1. gas-phase dissociative electron attachment e⁻ + CrCpF → CrF + Cp⁻: PBE0-D3(BJ)//ωB97X-D3(BJ) (remark: not checked against measurements) thermochemical threshold energy at 0 K 1.35 eV
2. gas-phase ion-pair formation e⁻ + GeCl2(OiPr) → GeCl2⁻ + OiPr⁺ (rearranged) + e⁻: CCSD(T)//ωB97X-D3(BJ) (remark: not checked against measurements) thermochemical threshold energy at 0 K 6.10 eV
3. gas-phase dissociative ionization e⁻ + Zr(iPr)Cl₃ → ZrCl₃ + iPr⁺ + 2 e⁻: CCSD(T)//ωB97X-D3(BJ) (remark: not checked against measurements) thermochemical threshold energy at 0 K 10.16 eV
4. the gas-phase dissociative ionization e⁻ + SeMe(OtBu) → Se(OtBu)⁺ + CH3 + 2 e⁻: CCSD(T)//ωB97X-D3(BJ) (remark: not checked against measurements) thermochemical threshold energy at 0 K 10.76 eV